NiSi<sub>2</sub> [Fm-3m], slip by 1/2[1-10] on (110), cut between adjacent atomic planes with a spacing of 1.90 Å | r²SCAN (remark: not checked against measurements) | unstable stacking energy, atoms relaxed only perpendicular to the fault plane: 1585 mJ/m² | normalised shear displacement at the peak of the γ-line, out-of-plane relaxation only: 0.5 | maximum restoring stress, relaxation along the plane normal only: 15.85 GPa
a-Ga<sub>2</sub>O<sub>3</sub>:F_i, site of a twofold-coordinated fluoride anion at charge -1, F–Ga distances of 2.07 and 2.18 Å, Fermi energy at the conduction band edge, with respect to ½F<sub>2</sub> | r²SCAN (remark: a learned potential made the glass; not checked against measurements; one site in one model) | E^f (q = -1): -3.52 eV
beta-Si3N4 [P63/m], S on N's site, on the N site with 3 Si neighbours at a mean 1.73 Å, net spin 0 μB at charge +1 and 1 μB at charge 0 | HSE (remark: one charge is never the lowest (negative U); from an extrapolated curve; such values missed their lab check) | Franck–Condon shift d<sub>FC</sub> in charge state 0, from the geometry of charge state +1: 2.14 eV
reaction MoO2(acac)2* → MoO2(acac)* + acac* on Mo(321), acac: acetylacetonate | harmonic transition-state theory on RPBE//rev-vdW-DF2 (remark: the barrier may be far too high, as the path may not begin at the reactant's lowest pose; the saddle is mainly another motion than the bond's breaking) | log10 of the forward rate constant in s⁻¹ at 200 °C: 0.4 | log10 of the forward rate constant in s⁻¹ at 300 °C: 2.6 | log10 of the forward rate constant in s⁻¹ at 400 °C: 4.0 | common logarithm of the rate constant of the back reaction in s⁻¹ per site, at 300 °C and unit coverages: -11.6 | log10 of the reactive sticking coefficient at 300 °C: 0.0
the gas-phase dissociation SiCl3(NiPr2)⁻ → SiCl2(NiPr2) + Cl⁻ | ωB97M-V//ωB97X-D3(BJ) (remark: not checked against measurements) | dissociation energy at 0 K: 1.38 eV
AlH2(dmap) adsorbed on Al-terminated θ-CuAl2(001), dmap: 1-dimethylamino-2-propoxide | r²SCAN+rVV10//rev-vdW-DF2 (remark: the same calculation in rev-vdW-DF2 missed its lab check on binding energies) | harmonic-oscillator adsorption free energy at 10 Pa, 200 °C: -1.03 eV | harmonic-oscillator adsorption free energy at 10 Pa, 300 °C: -0.73 eV | harmonic-oscillator adsorption free energy at 10 Pa, 400 °C: -0.44 eV
a-InGaZnO<sub>4</sub>, O atom (bonded to 1 In and 3 Zn; 3.68 Å from the defect) at interstitial H (charge -1; as a hydroxyl; nearest metals Ga at 2.3 Å, Ga at 2.5 Å, Zn at 2.8 Å, In at 2.9 Å and In at 3.0 Å) | r²SCAN (remark: not checked against measurements; a learned potential made the glass; it may ionize in a larger cell; metals trap two of the electrons, and in HSE06 such forms are almost never as stable as charge +1; includes a lasting rearrangement of the glass; without the cell's charged background, about 0.2 eV higher per unit of positive charge; with the core hole its sign may differ) | O 1s BE shift (initial state only) vs. mean O BE of the defect-free film: -0.59 eV | initial-state contribution to the O 1s binding energy shift, referenced to the same atom with no defect present: -0.09 eV
parallel H-MoTe<sub>2</sub> bilayer switching from AbA BcB to AbA CaC stacking by interlayer sliding, +1% in-plane biaxial strain, sites labeled bottom to top, uppercase for anions and lowercase for cations | optB86b-vdW (remark: not checked against measurements; sensitive to the choice of valence shells) | line energy of a shear domain wall in the Frenkel-Kontorova model: 0.898 eV/nm | FK-model line energy of a tensile stacking boundary: 1.446 eV/nm | tensile DW width (FK model): 5.04 nm
CoH(PF<sub>3</sub>)<sub>4</sub>* dissociation to CoH(PF<sub>3</sub>)<sub>3</sub>* + PF<sub>3</sub>* on CoSi<sub>2</sub>(111)-Si | optB88-vdW//rev-vdW-DF2 (remark: the same calculation in rev-vdW-DF2 missed its lab check) | barrier height from the adsorbed reactant to the transition state: 1.55 eV | saddle-point energy with respect to the gaseous reactant: 0.80 eV
Cu3Au-type PdCu<sub>3</sub>, (111)-oriented single crystal, current direction [10-1], completely diffuse boundary scattering at the surfaces | r²SCAN + a Boltzmann size-effect model (remark: not checked against measurements; its bulk resistivity comes from a calculation that missed its lab check) | ρ(295 K) of a square wire, w = h = 5 nm: 17.9 micro-ohm cm | ρ(295 K) of a square wire, w = h = 10 nm: 10.5 micro-ohm cm | ρ(295 K) of a square wire, w = h = 20 nm: 6.68 micro-ohm cm
aqueous conversion of [Ce(OH)3(H2O)4]⁺ (pentagonal bipyramidal, singlet) to [CeO(OH)(H2O)4]⁺ (octahedral, singlet), stoichiometry completed with H₂O(l) | r²SCAN-D4/SMD//B3LYP-D4 with no outer waters (remark: not checked against measurements) | standard free energy change ΔG° at 25 °C: 15.8 kJ/mol
amorphous In-Ga-Zn oxide (In:Ga:Zn = 10:1:1), O atom (neighbours Zn at 1.93 Å (which has 4 O), In at 2.05 Å (5 O), In at 2.08 Å (6 O)), defect-free, quenched sample 1, 1 eV broadening, energy scale calibrated to ZnO's measured peak | r²SCAN with a full core hole (remark: not checked against measurements; a learned potential made the glass) | oxygen K-edge photoabsorption cross section at peak 1 of 3: 1.01 Mb | O K-edge XANES peak height (absolute cross section, 2nd of 3 peaks): 0.77 Mb | peak absorption cross section σ<sub>peak</sub> at the oxygen K edge (3rd peak out of 3): 0.77 Mb
a-SiO<sub>2</sub> with a surface OH coverage of 4.1 per nm², tricarbonyl(cycloheptatriene)molybdenum adsorbed on a full inhibitor layer of bis(dimethylamino)dimethylsilane (bound by SiMe2(NMe2)2 + H* → SiC4H12N* + C2H7N; 2.1 per nm²), in-plane cell area 1.45 nm² | transition-state theory on HSE06-D3(BJ)//r²SCAN+rVV10 (remark: not checked against measurements; one patch of a glass that a learned potential made; the slab has a lower form; with estimated vibrations) | molecular desorption activation energy from the local Arrhenius slope at 250 °C: 0.77 eV | log10 of the first-order rate constant for molecular desorption in s⁻¹ at 150 °C: 8.7 | log10 of the first-order rate constant for molecular desorption in s⁻¹ at 250 °C: 10.5 | log10 of the first-order rate constant for molecular desorption in s⁻¹ at 350 °C: 11.7
δ3-MoN | optB88-vdW//rev-vdW-DF2 (remark: not checked against measurements) | formation energy per atom: -0.57 eV/atom [measured: MoN (phase not stated): formation enthalpy = -17 kcal/mol]
F-43m GaAs with [Si_As] = 1.4×10²¹ cm⁻³ (6.25% of As sites), periodically repeated neutral dopants, lattice constants fixed at the undoped r2SCAN values, no SOC | TASK on r²SCAN geometries (remark: the same calculation in HSE06 missed its lab check) | shift of the absorption onset to higher energy on adding as many holes to the rigid bands of the undoped host: 0.637 eV | hole optical mass from rigid-band filling of the pure host to the same carrier concentration: 0.425 mₑ | unscreened free-carrier plasma energy from rigid emptying of the undoped host's valence bands to the same hole concentration: 2.11 eV
breaking of the Si-Ge bond in a cluster model of SiGe, SiH<sub>2</sub>(GeH<sub>3</sub>)-GeH<sub>3</sub>, by HF with H<sub>3</sub>O⁺ participation in the aqueous phase, 3 extra explicit H2O, [preassociated etchant] = 1 M, direct route, no adduct | B3LYP-D4/C-PCM (remark: this method missed its lab check; ωB97M-V's barriers for Ge and SiGe are far above those from measured etch rates) | free energy rise between the two structures that determine the ωB97M-V barrier (25 °C): 144.5 kJ/mol